Calculated properties

pristine Ru(0001), reaction [C2H5O]* + Hf(OtBu)4 → OtBu* + [C2H5O]Hf(OtBu)3 (Hf(OtBu)4 = tetrakis(tert-butoxo)hafnium) at a full inhibitor layer of ethanol (bound by EtOH → C2H5O* + ½ H2; 5.7 per nm²), less one molecule per cell,, 1.57 nm² cell | r2SCAN+rVV10 (remark: not checked against measurements; the separated products may be too high) | reaction energy from the separated reactants to the separated products: 0.58 eV
pristine Mo(110), reaction MoCl5 → MoCl4* + Cl* at a full inhibitor layer of butanoic acid (bound by nPrCOOH → C4H7O* + O* + ½ H2; 3.9 per nm²), 1.54 nm² cell | r2SCAN+rVV10 (remark: not checked against measurements; other bonds change too; the inhibitors move aside, over an unknown barrier) | energy change of reaction from isolated reactants to adsorbed products: -1.90 eV
amorphous SiBCN with 8% H (modelled as Si28B24N54C8H10), reaction Si-C + H2O → Si-OH + H-C of one molecule with one Si-C bond, mean over 3 typical bonds | rev-vdW-DF2 on r2SCAN+rVV10 geometries (remark: the same calculation in r2SCAN+rVV10 missed its lab check on reaction energies; the glass is a bond-switching model; this glass's gap and easiest reactions may be those of defects; many such bonds gave no path; at some sites the attacked bond doesn't fully break) | energy change on reaction, starting from the free gas and the gas-free glass (negative when favoured): 1.70 eV
bare C54-TiSi2(001), reaction SiMe3(NMe2) → C5H14NSi* + H* (by C-H scission; SiMe3(NMe2) = (dimethylamino)trimethylsilane), 1.57 nm² cell | optB88-vdW//r2SCAN+rVV10 (remark: not checked against measurements; other bonds change too; the slab has a lower form) | energy change of reaction from isolated reactants to adsorbed products: -0.47 eV
Si(111) with one Cl bonded to every outermost Si atom, etch step (*Si)SiCl3 + *Si-Cl → *Si-*Si + SiCl4(g), where the two that stay were already bonded before the step (SiCl4 leaving, with a neighbour's Cl; once the site has reacted with 2 HCl), 1.15 nm² cell | HSE06-D3(BJ)//r2SCAN+rVV10 (remark: not checked against measurements; includes the strain of a crowded layer) | reaction energy to separated products at the most favourable site found: 0.13 eV | reaction energy excluding product desorption: -0.53 eV
fragmentation of adsorbed SiClCH3 into CH3 and SiCl adspecies on Si-terminated t-WSi2(112) | optB88-vdW//rev-vdW-DF2 (remark: not checked against measurements) | surface reaction energy ΔE, each adsorbate in its own cell: -0.11 eV
a-HfO2, reaction Hf-O + HCl → Hf-Cl + H-O of one molecule with one Hf-O bond, at one 2.21 Å bond picked for a low transition state, with the attacked Hf bonded to 7 O, and the leaving O to 3 Hf at angles of 93° and 122° to the bond | r2SCAN+rVV10 (remark: this method missed its lab check on reaction energies; a learned potential made the glass; other bonds change too; the search is unsure in glasses with a metal; the molecule falls apart with no barrier; the attacked bond doesn't fully break; includes a lasting rearrangement of the glass) | energy change on reaction, starting from the free gas and the gas-free glass (negative when favoured): 0.64 eV
TaN(10-11) surface reaction Ta(NH3)Cl5* → Ta(NH2)Cl5* + H* (ε phase, N-terminated slab) | rev-vdW-DF2 (remark: this method puts whole depositions too far uphill) | surface reaction energy ΔE, each adsorbate in its own cell: 0.39 eV
methylated amorphous SiO2 as a model for SiOCH, with 2.8 Si–CH3 nm⁻² and 1.4 OH nm⁻², reaction O-H* + MoO2Br2 → O-MoOBr2(OH)*, 1.45 nm² cell | rev-vdW-DF2//r2SCAN+rVV10 (remark: not checked against measurements; one patch of a glass that a learned potential made; the slab may have a lower form) | energy change of reaction from isolated reactants to adsorbed products: -0.34 eV
hydrogenated amorphous silicon carbonitride (SiCN:H) with 39% H (modelled as Si36N22C28H54), reaction Si-N + HBr → Si-Br + H-N of one molecule with one Si-N bond, at one 1.76 Å bond picked as typical, with the attacked Si bonded to 1 H, 1 N and 2 C, and the leaving N to 3 Si at angles of 106° and 117° to the bond | r2SCAN on r2SCAN+rVV10 geometries (remark: the same calculation in r2SCAN+rVV10 missed its lab check on reaction energies; the glass is a bond-switching model) | energy change on reaction, starting from the free gas and the gas-free glass (negative when favoured): -0.67 eV
reaction cyclo[CCCHCHCH]* → CCHCHCHC* on Mo/Si-terminated tetragonal MoSi2(110) | rev-vdW-DF2 (remark: not checked against measurements) | surface reaction energy ΔE, each adsorbate in its own cell: 0.48 eV
surface step CoHCl* + H* → CoCl* + H2* on the (0001) face of cobalt | RPBE//rev-vdW-DF2 (remark: this method puts whole depositions too far uphill) | surface reaction energy ΔE, each adsorbate in its own cell: 0.43 eV